DFT results

With r2SCAN+rVV10, we obtain for Zn_5 on bare Si(100)-p(2×2) with tilted (buckled) dimers (lowest-energy flat-lying configuration) a minimum Zn–Zn distance within the cluster of 2.51 Å, a closest contact with a surface Si atom of 2.36 Å, a Bader charge transfer from the cluster to the support (positive when the cluster loses electrons) of 0.88 e, a ms of the cluster (Hirshfeld, net) of 0.0 μ_B and an adhesion energy relative to the free cluster frozen in its supported geometry (positive = bound) of 7.94 eV.